DFT results

Task: estimate the GGA-PBEsol result for tetragonal Mn3ZnF8 (P-42m) (-2.4% strain applied along the [001] axis).
Answer: largest on-site spin moment 4.467 Bohr magnetons, E(ε) − E(0) 3.066 meV atom⁻¹ and σ (uniaxial, tension positive) -3.307 GPa

Task: estimate the HSE result for monoclinic LaVS4 (P2/m).
Answer: net spin moment 0.33 μ_B/atom

Task: estimate the DFT-LDA result for rhombohedral gallia (R3m).
Answer: formation enthalpy -2.08 eV per atom
As measured, Ga2O3 (C2/m) has a formation enthalpy of -1083.5 kJ/mol, or -2.2459 eV/atom (298 K).

Task: estimate the GGA-PBEsol result for rhombohedral TaRu (R-3m).
Answer: cell parameter a 2.914 angstrom, c 12.84 angstrom, density ρ 14.88 g/cm³ and average nearest-neighbor distance ⟨d_NN⟩ 2.722 angstrom
Measurements on TaRu (L1_0, P4/mmm) find a density of 14.83 g/cm³.

Task: estimate the GGA-PBEsol result for t-hafnium dioxide (+1.6% strain applied along the [100] axis).
Answer: E(ε) − E(0) 1.986 meV atom⁻¹ and σ (uniaxial, tension positive) 3.699 GPa

Task: estimate the HSE06@PBE result for 6H-carborundum (+1% strain applied along the [11-20] axis).
Answer: calculated smallest direct gap 4.139 eV
Experimentally, unstrained SiC (3C, F-43m) has a smallest direct gap of 6.0 eV (298 K).

Task: estimate the r²SCAN result for cubic iron diantimonide (Pa-3) (remark: doubtful: it includes the strain energy of another functional's geometry).
Answer: formation enthalpy 0.27 eV per atom
Measurements on FeSb2 (Pnnm) find a formation enthalpy of -15.1 kJ/mol (298 K).

Task: estimate the GGA-PBEsol result for cubic Ba2TiPbO6 (Fm-3m) (biaxial ε_∥ = -3.6%, (001) plane).
Answer: E(ε) − E(0) 39.05 meV atom⁻¹ and mean in-plane normal stress in the tension-positive convention -13.02 GPa